crystal & symmetry & case & theory & remark & result \\
\hline
W₃Si₅C₈ & P3m1 & - & PET-OMAD-S (machine-learned potential) & without LO-TO splitting & highest optical phonon frequency at Γ 855 1/cm \\
TlBa₂PCl₂ & P-6m2 & -0.75% uniaxial strain along [1-100] & PBEsol & - & E(ε) − E(0) 0.216 meV per atom; axial stress under uniaxial loading (tensile positive) -0.225 GPa \\
TaInO₄ & Cmcm & -2.4% biaxial strain in the (001) plane, other dimensions held & HSE06 & - & calculated minimum direct energy gap 5.146 eV; hole effective mass (harmonic mean over directions) 1.342 m0; E(ε) − E(0) 11.62 meV per atom; average in-plane stress (tensile positive) -5.311 GPa \\
Ge₂Si₁₁C & Imm2 & - & GFN1-xTB (tight binding) & - & calculated bandgap energy 0.22 eV \\
Al₅Cu₃NiRh & P4mm & - & r2SCAN+rVV10 & - & calculated bandgap energy 0.00 eV \\
Hf2MnPt9 & P4/mmm & spins alternating (100) planes & HSE06 & - & calculated bandgap energy 0.00 eV \\
Zr₃S₂Se₂Te₂ & P3m1 & P3m1 order with 26% unlike pairs & r2SCAN+D3(BJ) & doubtful: a label or description may not fit the structure that was computed & relative energy taking the P3m1 atomic ordering with 16% unlike-species pairs as zero -22.68 meV per atom \\
SnPb₂CdS₄ & C2/m & - & LC-ωPBE & doubtful: the step to a band edge, which was taken from another method's bands, may not hold here & calculated bandgap energy 4.56 eV \\
Cd₄PbSe₅ & Imm2 & - & DSH & - & calculated minimum direct energy gap 2.510 eV \\
VW4Ge3 & I4/mcm & -1.5% biaxial strain in the (001) plane & PBEsol+DMFT & - & maximum dynamically screened moment of a d shell in the paramagnetic state 0.170 μB; maximum instantaneous local moment of a d shell 1.844 μB; quasiparticle mass renormalization 1.075 \\
GaMn₃Zr₂ & R-3m & at 5 GPa & HSE06 & - & calculated bandgap energy 0.00 eV \\
GaAgMgBa & R3m & at 1.5 GPa & r2SCAN & - & atomic volume 27.3 Å^3/atom \\